Calculated properties

Task: estimate the GGA-PBEsol result for a (001)-oriented film of Nb2Ta8Zr (with a thickness of about 7 Å, orientation given in the ordered crystal's own axes).
Answer: work function 3.9 eV

Task: estimate the GGA-PBEsol result for monoclinic ordered CdSe0.5Te0.5(010) in Cm, No. 8 (4.5-Å-thick slab).
Answer: ionization potential 5.7 eV